When BaCdPF [P4/nmm] (light: 620, lifetime: 1, gap: HSE06, bands: semilocal) is calculated with a photovoltaic cell's simulation (drift-diffusion, with HSE06's gap and AMSET on r2SCAN's bands), the PCE under a 620 nm laser is 3.6 %, the open-circuit voltage under 620 nm laser illumination is 1.19 V, the Isc per watt of incident laser power at 620 nm is 72 mA/W and the PV cell fill factor under monochromatic laser light at 620 nm is 43 %.